HfZrTiIn (P4/nmm); r2SCAN meta-GGA (remark: metallic, and in good metals electrons carry most of the heat); K/G 1.76; longitudinal speed of sound 4.45 km s⁻¹; shear sound velocity 2.53 km s⁻¹; average sound velocity 2.82 km s⁻¹; θD 304 K; κph,min 0.70 W m⁻¹ K⁻¹
ScZnAl2 (Cmcm); r2SCAN meta-GGA; Bader volume averaged over Sc sites 11.7 Å3; Bader volume averaged over Zn sites 19.2 Å3; Bader volume averaged over Al sites 18.2 Å3
V4Rh4Pd5 (I4/m); r2SCAN meta-GGA; magnetization M 0.26 μB/atom
YCoRh2C (P4/mmm); r2SCAN meta-GGA; electron occupation of the 4d subshell per yttrium atom 2.0; occupied Y 4d band center relative to the Fermi level -3.24 eV; electron occupation of the 3d subshell per cobalt atom 7.8; occupied Co 3d band center relative to the Fermi level -1.98 eV; electron occupation of the 4d subshell per rhodium atom 8.1; occupied Rh 4d band center relative to the Fermi level -3.13 eV
LaTiP2 (R-3m); r2SCAN meta-GGA; enthalpy of formation -1.42 eV per atom
Tl4CaCdO8 (R3m); r2SCAN meta-GGA; resistivity–mean free path product along the worst axis 534 ×10⁻¹⁶ Ω m²
C5H11Cl2O3V (P-1); r2SCAN+rVV10 shifted to the HSE06 gap; n(589 nm) at 11° from the a axis 1.75; RI at 589 nm (36° from the c axis) 1.84; real part of the refractive index at 589 nm with the electric field 26° off the b axis 1.87
Ba8PdAu2N (Cmmm); r2SCAN meta-GGA; unscreened Drude plasma energy 1.56 eV; minimum unscreened ħω_p over polarizations 1.50 eV; lowest plasmon energy 7.57 eV; −ε1/ε2 at 633 nm 0.39; opaque-surface solar absorptance α_sol 52 %; visible light transmission (VLT) through a 10 nm film 56 %